First-principles data

Q: What does PET-OMat-S (machine-learned potential) give for Ir$_4$MnEr (#216) (remark: not the ground state)?
A: The VRH shear modulus G is 50.88 GPa, the Hill Young's modulus E$_H$ is 140.0 GPa, the elastic constant C$_{11}$ is 228.2 GPa, the elastic constant C$_{12}$ is 167.8 GPa, the elastic constant C$_{44}$ is 72.12 GPa and the ν$_H$ is 0.376.

Q: What does r2SCAN give for Al$_3$CoY$_2$ (#8)?
A: The intrinsic resistivity at 300 K is 88.3 μΩ cm.

Task: estimate the optB88-vdW result for WNb (R3).
Answer: DOS within ~0.2 eV of E$_F$ 0.934 states/eV per atom

Task: estimate the PBEsol result for Hf2TiZr6Ag3 (Cmmm).
Answer: computed band gap E$_g$ 0.00 eV

Q: What does OFR2 give for PdTiTe$_4$ (#164) (on the lattice of PtPdTe4) (remark: doubtful: the average over energy may be far from the value at the Fermi level itself, and can even change the other way)?
A: The DOS within ~0.2 eV of E$_F$ is 0.525 states/eV per atom.

Task: estimate the r2SCAN+D3(BJ) result for BeCaPH (#156).
Answer: computed band gap E$_g$ 1.47 eV

Q: What does HISS+SOC give for Al$_2$AgV (#123)?
A: The volume per atom is 15.1 Å³/atom.

Q: What does PBEsol give for Al$_4$N$_3$P (#215)?
A: The VRH shear modulus G is 82.40 GPa, the Hill Young's modulus E$_H$ is 210.0 GPa, the elastic constant C$_{11}$ is 223.9 GPa, the elastic constant C$_{12}$ is 120.6 GPa, the elastic constant C$_{44}$ is 112.7 GPa and the ν$_H$ is 0.274.